Calculations on the reaction HfCl4 → HfCl3* + Cl* at a full inhibitor layer of 1,3-diisopropylimidazol-2-ylidene (bound by IiPr → C9H15N2* + ½ H2; 1.9 per nm²) on Ru (0001), bare (1.57 nm² periodic slab model) with r²SCAN+rVV10 (remark: not checked against measurements; an unconfirmed saddle; the inhibitors move aside, over an unknown barrier) yield a transition-state energy relative to the separated reactants of 0.66 eV, a ΔE‡ (from the adsorbed state) of 1.16 eV and a change in transition-state energy due to the inhibitor (inhibited − uninhibited, most favorable site on each) of 3.48 eV.